We ran hybrid DFT (HSE06) on rhombohedral perovskite GaLaO3 ([0001], [1-100] shear strain component = +1.8%) (remark: doubtful) and found that its hole effective mass (harmonic mean over directions) is 1.352 m_e.
We ran mTASK on Ag2PbGeO4 (No. 23) and found that its hole effective mass (harmonic mean over directions) is 0.927 m_e.
We ran DFT (r2SCAN) on PdZrHfS6 (No. 1) (-2% biaxial strain parallel to (010)) (remark: doubtful) and found that its hole effective mass (harmonic mean over directions) is 0.996 m_e.
When ordered Si0.5Ge0.5O2 (No. 82) is calculated with DFT (r2SCAN) (remark: doubtful), the hole effective mass (harmonic mean over directions) is 4.971 m_e.